Computed values

Within VASP (PBEsol, Makov-Payne), three-coordinated O vacancy next to the Sn dopant in the polar phase of HfO2 (Δμ(O) = −2 eV) is found to have an adiabatic detrapping energy of the first captured electron of 2.67 eV, an optical depth of the first trapped electron of 3.86 eV and an E_binding of 0.162 eV.